Calculated properties

At the hybrid DFT (HSE06) level, Mo3Al2 (space group P4/mbm) (remark: doubtful: it includes the strain energy of another functional's geometry) shows a formation enthalpy of 0.0 eV per atom. At the DFT (LDA) level, C23H12F3NO6S4 (space group P-1) shows a hole eff. mass (directional harmonic avg.) of 5.084 m_0. According to TPSS, δ-WN (space group P-6m2) (+4.5% uniaxial strain along [0001], other dimensions held) has a D(E) averaged from about 0.2 eV below to about 0.2 eV above E_F of 0.565 states/eV per atom and an average band velocity magnitude at E_F of 6.741 10⁵ m/s. At the HSE12s level, GeSb2Se2Te2 (space group R-3m) shows a D(E) averaged from about 0.2 eV below to about 0.2 eV above E_F of 0.448 states/eV per atom. At the OFR2 level, cesium hexafluororhenate(IV) (space group P-3m1) (+1.5% biaxial strain in the (0001) plane, other dimensions held) shows a net magnetic moment μ of 0.3 μ_B/atom. According to HISS, Cs2K2Mg4Sb3As (space group I4mm) has a calculated minimum vertical band gap of 1.938 eV, a hole eff. mass (directional harmonic avg.) of 0.527 m_0, a modulus of rigidity (Hill average) of 12.84 GPa, a Hill-averaged Young's modulus of 31.66 GPa, a single-crystal elastic constant C11 of 53.22 GPa and a single-crystal elastic constant C12 of 8.64 GPa. At the DFT-PBEsol level, CrHfN (space group P4/nmm) shows a cell volume per atom of 12 A^3/atom. According to DFT-PBEsol, In₂PtPdZr₂Mg₂ (space group P-4m2) has a R at 589 nm of 46.90 %, a 589 nm refractive index of 2.843, a k (589 nm) of 2.578, a 193 nm refractive index of 1.315 and a k (193 nm) of 2.458. At the PET-OMat-S (machine-learned potential) level, Sc₆P₂SbAs₃ (space group Cm) shows a B_0 of 83 GPa. According to DFT (r2SCAN), GaNi6Si (space group P4/mmm) has a calculated bandgap energy of 0.0 eV. At the DFT (r2SCAN) level, AlInMgTe₄ (space group I-4) shows an effective mass of electrons of 0.44 m_0. According to DFT (r2SCAN), WFe2Ni (space group P4/mmm) (-0.8% biaxial strain in the (001) plane) has a mean in-plane normal stress in the tension-positive convention of -2.837 GPa. According to DFT (r2SCAN), TiZrHfN₃ (space group P2/m) has a calculated bandgap energy of 0.0 eV. At the DFT (r2SCAN) level, SnSc₆GeS₄ (space group C2/m) (-2% uniaxial strain along [010]) shows an a of 20.19 angstrom, a b of 3.655 angstrom, a unit cell dimension c of 6.612 angstrom, a ρ of 4.227 g/cc, a mean nearest-neighbour distance of 2.632 angstrom and a shortest bond length from Ge to its first coordination sphere of 2.705 angstrom. According to DFT (r2SCAN), Y3Ru2Sn (space group P4/mmm) has a single-crystal elastic constant C33 of 103.5 GPa, a single-crystal elastic constant C44 of 40.17 GPa, a Poisson's ratio (Hill) of 0.329, an isotropic aggregate V_P of 4.380 km s⁻¹, an isotropic aggregate V_S of 2.212 km s⁻¹ and a Debye temperature (elastic) of 264.1 K. According to DFT-PBEsol, TiPtO4 (space group P2/m) has a ρ of 7.999 g/cc, a mean nearest-neighbour distance of 1.967 angstrom, an a of 4.547 angstrom, a b of 3.064 angstrom, a unit cell dimension c of 4.573 angstrom and a ∠(a, c) of the conventional cell of 90.50 °.